Simulation summary

Task: estimate the r2SCAN+SOC result for Hf2ReS3Se3 (No. 8) (remark: doubtful: it includes the strain energy of another functional's geometry).
Answer: E_f -1.10 eV/atom

Task: estimate the r2SCAN meta-GGA result for CaGeTe2 (No. 123).
Answer: E_f -0.90 eV/atom

Task: estimate the r2SCAN meta-GGA result for ordered Sr0.5Ca0.5HfO3 (No. 123).
Answer: E_f -3.65 eV/atom

Q: What does HSE06 hybrid DFT give for Ge7SSe5Te (No. 160) (remark: doubtful: it includes the strain energy of another functional's geometry)?
A: The E_f is -0.14 eV/atom.